We ran EAM (force field) on CoPt in #221 (remark: doubtful: the cell is unstable against strain in DFT) and found that its shear modulus (Hill average) is 40.96 GPa, its Young's modulus (Hill average) is 116.1 GPa, its elastic constant C11 is 245.7 GPa, its elastic constant C12 is 226.7 GPa and its elastic constant C44 is 95.87 GPa. Experiment gives CoPt (phase not stated) a Young's modulus of 196.13 GPa (tempered after quenching, partly ordered).

When LiSbSe2 in #166 is calculated with SevenNet-0 (machine-learned potential), the lowest optical phonon at the zone centre (negative if imaginary) is -33.41 cm⁻¹.